{"formula": "(-111) surface of monoclinic HfO2, hydroxylated with 2.3 terminal and 2.3 bridging OH groups per nm², after exchange of OH for F at 4.6 per nm²", "case": "recoil ejection of Hf from the surface, kick along the outward normal to the Hf atom, which has 5 Hf-O and 2 Hf-F bonds to the surface and lies 1.19 Å below the highest atom, 1.31 nm² cell at 0 K, one trajectory after a recoil of 22.85 eV, the departing fragment being the kicked atoms with any ligands that hung on them, less any that have broken away", "xc": "r²SCAN molecular dynamics", "magnetic moment within the departing fragment's atomic spheres at 134.2 fs [μ_B]": 0.00, "magnetic moment within the departing fragment's atomic spheres at 172.46 fs [μ_B]": 0.00, "magnetic moment within the departing fragment's atomic spheres at 203.73 fs [μ_B]": 0.00, "magnetic moment within the departing fragment's atomic spheres at 240.24 fs [μ_B]": 0.00}